{"compound": "La4SbO4I", "space_group": "P-1", "method": "r2SCAN+D4", "mass density [g/cm³]": 6.39, "energy relative to competing phases [meV per atom]": -50}